Simulation summary

Calculations on the band of the scissor of CH2 bonded to C and Mo (one mode per cell) at the reacting site after the step O-MoCl4* + AlEt3 → O-MoEtCl3* + AlEt2Cl (earlier: MoCl5 binds at O-H and loses Cl as HCl) on α-cristobalite SiO₂(101) surface with 4.9 single silanol groups per nm² (in-plane cell area of 1.6 nm²) with rev-vdW-DF2 (remark: such values missed their lab check in r2SCAN+rVV10; the product may have lower forms) yield a harmonic frequency of 1387 1/cm.

With rev-vdW-DF2, we obtain for the band of the antisymmetric deformation of CH3 bonded to N (mixed with the umbrella of CH3 bonded to N; the 3rd highest in wavenumber of 3 such; one mode per cell) at the reacting site after the step SiMe3(NMe2) → SiMe3* + NMe2* on Ru(0001), with a quarter layer of O in hcp hollows (2×2) (1.0 nm² cell) (remark: such values missed their lab check in r2SCAN+rVV10; the product may have lower forms) a harmonic frequency of 1297 1/cm.